Crystal & Space group & Theory & Softest optical mode frequency at q = 0 (negative if unstable) [cm⁻¹] \\
\hline
Sn₂Si₃ & #8 & SevenNet-0 (machine-learned potential) & 51.60 \\
GaAlN₂ & #160 & PET-OMAD-S+D3(BJ) (machine-learned potential) & 171.9 \\